MACE-MPA-0 (machine-learned potential) gives the (110) surface of Hf2FeIn in P4/mmm (8.6 Å film) a surface energy of 1.38 J/m².

r2SCAN predicts that a Sn_{As} center (site 2 of 2) in triclinic ordered GaAs0.5Sb0.5 in P1, #1 (substitution level 1/8) has a lattice constant a of 4.197 Å, a lattice constant b of 7.256 Å, a lattice constant c of 7.252 Å, a mean distance from the doped site to its 4 nearest neighbours of 2.597 Å and a change in volume per atom of 1.485 %.